{"formula": "PtAl2", "sg": "Fm-3m", "case": "fluorite-type structure, in compression along [111], other stresses relaxed", "xc": "r²SCAN", "compressive load per unit instantaneous area at 0.8% axial shortening [GPa]": 1.10, "compressive load per unit instantaneous area at 2% axial shortening [GPa]": 2.65, "compressive load per unit instantaneous area at 4% axial shortening [GPa]": 5.63, "compressive load per unit instantaneous area at 6% axial shortening [GPa]": 8.92}
{"formula": "surface reaction Ir(CH₂CHCH₂)(CO)₃_ads → Ir(CH₂CHCH)(CO)₃_ads + H_ads on Ir(211) with 7.7 × 10¹⁴ cm⁻² of preadsorbed NH", "case": "slab cell with a surface area of 1.82 nm²", "xc": "r2SCAN+rVV10//rev-vdW-DF2", "remark": "the same calculation in rev-vdW-DF2 missed its lab check on clean surfaces' barriers; an adsorbed state may be short-lived; it may split as it lands; the barrier may be far too high, as the path may not begin at the reactant's lowest pose; the barrier may be far too high, as the top wasn't joined to the reactant; no saddle, as the path falls straight to the products; further bonds break past the saddle", "E_max(proposed path) − E(adsorbed reactant) [eV]": 1.08}
{"formula": "a-Ga-Zn-O (cation ratio Ga:Zn = 2:1)", "case": "O atom (bonded to 3 Ga and 1 Zn; 2.66 Å from the defect) at an O vacancy holding one H (charge +1; as H on metal; the missing O was bonded to 3 Ga; nearest metals Ga at 1.6 Å, Ga at 2.7 Å, Ga at 3.2 Å, Ga at 3.4 Å and Zn at 3.4 Å)", "xc": "LAK on r2SCAN geometries", "remark": "such values missed their lab check; a learned potential made the glass", "oxygen-17 quadrupolar coupling C_Q [MHz]": 3.02}
{"formula": "reaction SiH2Cl2* → SiH2Cl* + Cl* on Si-terminated PtSi(011) (axes b < a < c) precovered with 3.8 CH3 per nm²", "case": "slab cell with a surface area of 1.58 nm²", "xc": "RPBE//rev-vdW-DF2", "reverse barrier referenced to the products adsorbed separately [eV]": 1.99, "transition-state energy referenced to the vapor-phase reactant [eV]": 0.98, "transition-state destabilisation relative to the clean surface, both energies referenced to the gas (positive = less stable) [eV]": 0.10}
{"formula": "the reaction CH3CH2OH* → CH2CH2OH* + H* on Rh(111) precovered with 2.5 Me-amd per nm²", "case": "1.57 nm² cell, Me-amd: N,N'-dimethylacetamidinate", "xc": "harmonic transition-state theory on r2SCAN+rVV10//rev-vdW-DF2", "remark": "the same calculation in rev-vdW-DF2 missed its lab check on clean surfaces' barriers; the slab's lower magnetic state isn't used", "log10 of the rate constant of the forward reaction in s⁻¹ at 200 °C": 5.2, "log10 of the rate constant of the forward reaction in s⁻¹ at 300 °C": 6.4, "log10 of the rate constant of the forward reaction in s⁻¹ at 400 °C": 7.3, "log10 k_b (s⁻¹ per site, unit coverages) at 300 °C": 6.9}
{"formula": "C on O's site with added F near the interface of amorphous SiO2 on amorphous InGaZnO4 (model 2)", "case": "1.9 Å into the amorphous InGaZnO4 from interface 1", "xc": "r²SCAN", "remark": "one site in one model; one charge is only metastable; includes a wider rearrangement of the stack; an unsure charge correction; its depth differs with its charge; the same calculation in HSE06 missed its lab check", "+5/+3 trap level above the valence band edge of amorphous InGaZnO₄ [eV]": 2.84}
{"formula": "TaN/o-Hf₀.₅Zr₀.₅O₂/TaN stack in short circuit ((001)-oriented Pca2_1 film, Ta-terminated (111) electrodes)", "case": "8 cation planes thick, ordered alloy, rock-salt TaN strained to fit the film, abrupt single-domain model, polarization counted from cubic fluorite, with 1/2 O removed and 1/2 F added for each outermost cation at its top interface, at the top electrode", "xc": "spin-polarized r2SCAN+rVV10 on geometries relaxed without spin", "remark": "the same calculation in r2SCAN+rVV10 missed its lab check; an electrode reconstructed; includes any change in the interface's bonding", "switching-induced shift of the electron injection barrier (P away from minus toward the electrode) [eV]": -0.38}
{"formula": "Mo3Si", "sg": "Pm-3n", "case": "free-standing 1.41 nm thick (100) film, 11 atomic layers, both faces Mo/Si-terminated, 300 K, current along the less conductive in-plane <100> axis", "xc": "PBEsol + non-self-consistent spin-orbit coupling on rescaled r2SCAN geometries", "remark": "not checked against measurements", "width-normalised Sharvin conductance G_Sh/W [G₀/nm]": 12.9, "Sharvin conductance per unit cross section G_Sh/A [×10¹⁵ S/m²]": 0.714, "area-normalized ballistic conductance relative to bulk": 0.888, "conductivity normalised by its bulk value at the same constant τ": 0.538}
{"formula": "Al(CH₃)₂Cl* ⟶ Al(CH₃)Cl* + CH₃* on Al/Rh-terminated RhAl(110) with an Cl areal density of 5.9 atoms per nm²", "case": "slab cell with a surface area of 1.01 nm²", "xc": "RPBE//rev-vdW-DF2", "remark": "the layer rearranges into a higher form than its reference, and a lower one may exist; an adsorbed state may be short-lived; the barrier may be too high, as the path starts above the reactants' lowest state; the reactant is unbound in this method, so this means little", "forward barrier E_a,fwd, referenced to the adsorbed reactant [eV]": 0.31}
{"formula": "α-cristobalite SiO2(101) with 4.9 single silanols per nm²", "case": "reaction O-H* + Ti(NEtMe)4 → O-Ti(NEtMe)3* + HNEtMe (first ligand exchange), 1.63 nm² cell", "xc": "rev-vdW-DF2//r2SCAN+rVV10", "remark": "r2SCAN+rVV10 missed its lab check on barriers; a higher saddle may lie on the way; the saddle covers only a later part of the step; the saddle covers only part of the step", "reverse activation energy relative to the adsorbed products [eV]": 0.56}
{"formula": "Pca2_1 ZrO₂ (110) slab in vacuum (8 cation layers)", "case": "P ∥ c, 3 × (O → 2 F) per face, 37 Å² cell", "xc": "r2SCAN+rVV10", "remark": "not checked against measurements; it may have no barrier to the lower form; only metastable; the k-mesh can miss a band edge", "mean ionization potential (IP) of the top and bottom surfaces [eV]": 9.73, "χ (mean of both faces) [eV]": 5.27}
{"formula": "monoclinic HfO₂", "sg": "P2₁/c", "case": "nearest-neighbor Nb_Hf–Y_Hf pair, ground-state structure at each charge state q", "xc": "r²SCAN", "remark": "not checked against measurements", "ΔV_rel (q = -1, E_F = E_V) [Å³]": 6.4, "V_rel (q = -1, E_F = CBM) [Å³]": 5.5}
{"formula": "TiN", "sg": "Fm3̄m", "case": "Sb_N center", "xc": "r²SCAN", "partial charge on antimony from Bader analysis [e]": -0.89, "magnetic moment on the Sb atom [Bohr magnetons]": 0, "defect relaxation volume [Å³]": 22.3, "closest Sb-Ti contact [Å]": 2.41, "closest Sb-N contact [Å]": 3.03}
{"formula": "atomic Cu adsorbed on Al/Cu-terminated η2-CuAl(001) (axes b < c < a)", "xc": "rev-vdW-DF2", "minimum adsorbate–surface Cu–Al distance [Å]": 2.45, "d_min(Cu_ads-Cu_surf) [Å]": 2.50}
{"formula": "RuCp2 adsorbed on Ge(111), with one H on each top Ge atom", "case": "coverage 0.80 per nm², intact", "xc": "r2SCAN+rVV10", "Bader charge on the adsorbate (net, positive for electron loss) [e]": 0.00, "adsorption-induced vacuum level shift [eV]": -0.22}
{"formula": "normal Si-Si bond close to the Si(001)/SiO₂ interface in model 2", "case": "1.9 Å into the Si from interface 1, total charge 0, reaction: Si-Si + NH3 → Si-NH2 + H-Si", "xc": "RPBE", "remark": "one path at one site in one model; an end point may not be fully relaxed; the path dips below its start; not checked against measurements", "reaction energy (negative = exothermic) [eV]": 0.13}